Computed values

Compound & System & Method & Shortest bond from adsorbate C to surface Mo [Å] & Shortest bond from adsorbate H to surface Mo [Å] & Longest C-H bond length within the adsorbate [Å] & C-C bond length within the adsorbate [Å] & C-I bond length within the adsorbate [Å] \\
\hline
CH2CH2I adsorbed on Mo(110) precovered with 2.7 CH2CHCH2 per nm² & 1.12 nm² cell & rev-vdW-DF2 & 2.30 & 2.06 & 1.15 & 1.49 & 2.29 \\